DFT results

When CsInBr3 (R-3) is calculated with MVS, the computed largest energy gap near the Fermi level is 1.256 eV and the computed energy of the lowest unoccupied state relative to the highest occupied state is 1.256 eV. We ran HISS on a neutral missing F atom (next to 1 Cd) in CsK2CdF5 (Immm) (periodic cell with 36 atoms) and found that its computed largest energy gap near the Fermi level is 4.757 eV, its computed energy of the lowest unoccupied state relative to the highest occupied state is 1.640 eV, its total magnetic moment per cell is 1 μ_B and its largest single-site spin moment (m_max) is 0.127 μ_B. We ran HSE06 on a neutral Ga vacancy (site 1 of 5) in Ga5Al3P5As3 (P1) (32-atom cell) (remark: doubtful: a missing or small moment may come from starting with too little spin, or none) and found that its computed largest energy gap near the Fermi level is 0.230 eV, its computed energy of the lowest unoccupied state relative to the highest occupied state is 0.000 eV, its total magnetic moment per cell is 0.000 μ_B and its largest single-site spin moment (m_max) is 0.000 μ_B. We ran r²SCAN on substitutional B on the Al site (site 1 of 2) in In3AlN4 (Pm) (1 in every 4 substituted) and found that its computed largest energy gap near the Fermi level is 0.527 eV and its computed energy of the lowest unoccupied state relative to the highest occupied state is 0.527 eV. We ran HSE06 on substitutional Ta on the Fe site in rhombohedral BiFeO3 (R3c) (1 in every 6 substituted) (remark: doubtful: the result may owe much to the strain of another method's geometry) and found that its computed largest energy gap near the Fermi level is 1.326 eV and its computed energy of the lowest unoccupied state relative to the highest occupied state is 0.772 eV. When InGa2PAs2 (P3m1) is calculated with HSE06, the computed largest energy gap near the Fermi level is 0.697 eV and the computed energy of the lowest unoccupied state relative to the highest occupied state is 0.697 eV. When a neutral S vacancy (site 1 of 2) in Cd3S2Te (P3m1) (24-atom cell) is calculated with HISS, the computed largest energy gap near the Fermi level is 1.122 eV and the computed energy of the lowest unoccupied state relative to the highest occupied state is 1.122 eV. When MgScNO (P4/mmm) is calculated with HSE06, the computed largest energy gap near the Fermi level is 2.004 eV and the computed energy of the lowest unoccupied state relative to the highest occupied state is 2.004 eV.